Simulation summary

## clean Mo(110), N atom (in C6H18HfN3; bonded to 2 C and Hf) of the adsorbed product of the step Hf(NMe2)4 → Hf(NMe2)3* + NMe2*, coverage 0.89 per nm²
PBEsol ΔSCF on r2SCAN+rVV10 geometries results
remark: its lab check passed, but had no case like this; the product may have lower forms; the hole is probably overscreened in this small cell; a charge-transfer final state, so the main line may lie higher
core-level N 1s binding energy (from the Fermi level, calibrated to one measured line): 398.34 eV

## dissociation of adsorbed CH2N into adsorbed CH2 and adsorbed N on the Si-terminated (021) surface of C49-TiSi2 (indexed with a < c < b)
harmonic transition-state theory on optB88-vdW//rev-vdW-DF2 results
remark: the same calculation in rev-vdW-DF2 missed its lab check on barriers
log10 of the forward rate constant in s⁻¹ (200 °C): 4.9
log10 of the forward rate constant in s⁻¹ (300 °C): 6.4
log10 of the forward rate constant in s⁻¹ (400 °C): 7.4
log10 of the backward rate constant in s⁻¹ (300 °C, per site at unit coverages): -0.2

## asymmetric 43.2° grain boundary (5 -8 4)/(-10 -2 1) (Σ35) in fcc Ir
r²SCAN results
radius of the largest interstitial hole, to the nearest nucleus: 2.17 Å

## alpha-Al2O3 (space group R-3c, rhombohedral), N-on-O substitution, charge +2, spin 1/2, about C1 symmetry, nucleus: O with 4 Al at 1.85 to 2.01 Å, 2.41 Å from the atom with the most spin
HSE results
net p spin on the atom (in its PAW sphere): 0.070 electrons

## two-atom system of uncharged C and Re in free space, lowest electronic state found, relative to the separate atoms
scalar-relativistic MP2 results
remark: not checked against measurements
interaction energy (0.5 Å apart): 681.2 eV
interaction energy (0.6 Å apart): 377.4 eV
interaction energy (0.7 Å apart): 214.6 eV

## CaGa4 (space group I4/mmm, tetragonal), r2SCAN structure
LAK results
ballistic conductance per area (across the (001) plane): 0.195 ×10¹⁵ S/m²
ballistic conductance per area (across the (100) plane): 0.429 ×10¹⁵ S/m²
ballistic conductance per area (across the (110) plane): 0.406 ×10¹⁵ S/m²
ballistic conductance per area (across the (101) plane): 0.402 ×10¹⁵ S/m²
ballistic conductance per area (across the (111) plane): 0.394 ×10¹⁵ S/m²

## MgF2(110), reaction Mg* + DME(g) → Mg(DME)* (DME = 1,2-dimethoxyethane) at a top Mg atom (originally bonded to 5 F), 1.58 nm² cell
rev-vdW-DF2//r2SCAN+rVV10 results
remark: not checked against measurements
reaction energy of the ligand's uptake: -1.81 eV

## amorphous In2O3, In atom (bonded to 5 O at 2.06 to 2.28 Å) (the higher in coupling of 2 such), defect-free, quenched sample 4
r²SCAN results
remark: such values missed their lab check, which had only other elements; a learned potential made the glass
quadrupole coupling C_Q of ¹¹⁵In: 269 MHz
field-gradient asymmetry η: 0.59